First-principles data

Task: estimate the r2SCAN meta-GGA result for CsCuGeS4 (P42/mnm).
Answer: D_calc 2.89 g/cm³, decomposition energy (negative if stable) 67 meV/atom and E_coh 3.53 eV atom⁻¹

Task: estimate the r2SCAN meta-GGA result for AuGeN (Pca21).
Answer: D_calc 10.00 g/cm³, decomposition energy (negative if stable) 147 meV/atom, E_coh 3.98 eV atom⁻¹ and N(EF) 0.02 per eV per atom

Q: What does r²SCAN+rVV10 give for Mg2NiP2 (Immm)?
A: The D_calc is 3.42 g/cm³, the decomposition energy (negative if stable) is 86 meV/atom, the E_coh is 3.76 eV atom⁻¹ and the N(EF) is 0.17 per eV per atom.

Task: estimate the r2SCAN meta-GGA result for Pd5Ag2Si3 (P-1).
Answer: D_calc 9.30 g/cm³, decomposition energy (negative if stable) 39 meV/atom, E_coh 4.50 eV atom⁻¹ and N(EF) 0.19 per eV per atom

Task: estimate the r2SCAN meta-GGA result for Li2SrCr2Se5 (P2/c).
Answer: D_calc 4.68 g/cm³, decomposition energy (negative if stable) 52 meV/atom and E_coh 3.77 eV atom⁻¹

Q: What does r²SCAN+rVV10 give for Pd2SeS (P42/mcm)?
A: The D_calc is 6.71 g/cm³, the decomposition energy (negative if stable) is 49 meV/atom, the E_coh is 4.05 eV atom⁻¹ and the N(EF) is 0.14 per eV per atom.

Task: estimate the r2SCAN meta-GGA result for Mg2ZrO4 (R-3m).
Answer: D_calc 4.29 g/cm³, decomposition energy (negative if stable) 145 meV/atom and E_coh 6.08 eV atom⁻¹

Task: estimate the r2SCAN meta-GGA result for YAg3 (I4/mmm) (no spin).
Answer: D_calc 8.51 g/cm³, E_coh 3.39 eV atom⁻¹ and N(EF) 0.506 per eV per atom

Q: What does r2SCAN meta-GGA give for Y4Rh7Ge6 (I4/mmm)?
A: The D_calc is 8.29 g/cm³, the decomposition energy (negative if stable) is 66 meV/atom, the E_coh is 5.51 eV atom⁻¹ and the N(EF) is 0.39 per eV per atom.

Q: What does r2SCAN meta-GGA give for CuNbO2(CO3) (Pccn)?
A: The D_calc is 4.41 g/cm³, the decomposition energy (negative if stable) is 46 meV/atom and the E_coh is 5.85 eV atom⁻¹.

Q: What does r2SCAN meta-GGA give for SrMnO2 (Pmmn)?
A: The D_calc is 5.16 g/cm³, the decomposition energy (negative if stable) is 61 meV/atom and the E_coh is 5.10 eV atom⁻¹.

Task: estimate the r2SCAN meta-GGA result for SrCuIn4 (Cmcm) (no spin).
Answer: D_calc 6.95 g/cm³, E_coh 2.89 eV atom⁻¹ and N(EF) 0.291 per eV per atom

Task: estimate the r2SCAN meta-GGA result for AlMo3O6 (P321).
Answer: D_calc 6.83 g/cm³, decomposition energy (negative if stable) 49 meV/atom, E_coh 5.95 eV atom⁻¹ and N(EF) 0.05 per eV per atom

Task: estimate the r²SCAN+rVV10 result for GeSb2Se7 (P21/c).
Answer: D_calc 5.04 g/cm³, decomposition energy (negative if stable) 23 meV/atom and E_coh 3.07 eV atom⁻¹

Task: estimate the r²SCAN+rVV10 result for Ga3TiS6 (P-31m).
Answer: D_calc 3.59 g/cm³, decomposition energy (negative if stable) 30 meV/atom and E_coh 4.25 eV atom⁻¹

Q: What does r2SCAN meta-GGA give for Be2B2O5 (C2)?
A: The D_calc is 3.19 g/cm³, the decomposition energy (negative if stable) is 75 meV/atom and the E_coh is 6.45 eV atom⁻¹.

Q: What does r2SCAN meta-GGA give for CoRh2 (Pnma)?
A: The D_calc is 11.24 g/cm³, the decomposition energy (negative if stable) is 33 meV/atom, the E_coh is 5.19 eV atom⁻¹ and the N(EF) is 0.80 per eV per atom.

Q: What does r2SCAN meta-GGA give for Fe2RuAl3 (P4/mmm)?
A: The D_calc is 6.36 g/cm³, the decomposition energy (negative if stable) is 108 meV/atom, the E_coh is 4.79 eV atom⁻¹ and the N(EF) is 0.51 per eV per atom.

Task: estimate the r²SCAN+U result for AgCo2O4 (C2/m).
Answer: D_calc 6.44 g/cm³ and decomposition energy (negative if stable) 191 meV/atom

Q: What does r2SCAN meta-GGA give for VMo2N4 (Pnnm)?
A: The D_calc is 6.93 g/cm³, the decomposition energy (negative if stable) is -9 meV/atom, the E_coh is 5.78 eV atom⁻¹ and the N(EF) is 0.04 per eV per atom.

Task: estimate the r²SCAN+U result for SrFeMoO4 (Pmc21).
Answer: D_calc 5.97 g/cm³ and decomposition energy (negative if stable) 69 meV/atom

Task: estimate the r²SCAN+U+rVV10 result for MnCrF7 (C2221).
Answer: D_calc 3.93 g/cm³ and decomposition energy (negative if stable) 1 meV/atom

Task: estimate the r2SCAN meta-GGA result for Y2Sc3Ni3 (R3m).
Answer: D_calc 5.22 g/cm³, decomposition energy (negative if stable) 99 meV/atom, E_coh 4.54 eV atom⁻¹ and N(EF) 0.88 per eV per atom

Q: What does r²SCAN+rVV10 give for Rh2Pd3Bi4 (P21/m)?
A: The D_calc is 12.38 g/cm³, the decomposition energy (negative if stable) is 26 meV/atom, the E_coh is 4.13 eV atom⁻¹ and the N(EF) is 0.54 per eV per atom.

Q: What does r2SCAN meta-GGA give for Hf3Au4In5 (P-43m)?
A: The D_calc is 11.65 g/cm³, the decomposition energy (negative if stable) is 61 meV/atom, the E_coh is 4.14 eV atom⁻¹ and the N(EF) is 0.46 per eV per atom.

Q: What does r2SCAN meta-GGA give for Zr2TiGe3N8 (P21/m)?
A: The D_calc is 5.44 g/cm³ and the E_coh is 5.60 eV atom⁻¹.

Q: What does r2SCAN meta-GGA give for AlHfVO6 (P21/m)?
A: The D_calc is 5.90 g/cm³, the decomposition energy (negative if stable) is 81 meV/atom and the E_coh is 6.61 eV atom⁻¹.

Q: What does r²SCAN+U give for Fe2O3 (Pna21)?
A: The D_calc is 4.97 g/cm³.
When Fe2O3 (α (hematite), R-3c) is measured, the density is 5.26 g/cm³.

Task: estimate the r2SCAN meta-GGA result for Fe2ZrO5 (C2/c).
Answer: D_calc 5.20 g/cm³, decomposition energy (negative if stable) 91 meV/atom and E_coh 6.02 eV atom⁻¹

Task: estimate the r²SCAN+rVV10 result for Mg2SiTe4 (P-42c).
Answer: D_calc 3.52 g/cm³ and E_coh 3.13 eV atom⁻¹

Q: What does r2SCAN meta-GGA give for Fe2AlB2 MAB phase?
A: The D_calc is 5.88 g/cm³, the decomposition energy (negative if stable) is 5 meV/atom, the E_coh is 5.37 eV atom⁻¹ and the N(EF) is 0.13 per eV per atom.

Q: What does r²SCAN+rVV10 give for Sb2O3 (Fd-3m)?
A: The D_calc is 5.67 g/cm³ and the E_coh is 4.27 eV atom⁻¹.
Experimentally, Sb2O3 (Fd-3m) has a density of 5.5 g/cm³ (senarmontite, 298 K). Experimentally, Sb2O3 (phase not stated) has a cohesive energy of 4.14 eV per atom (heats of formation).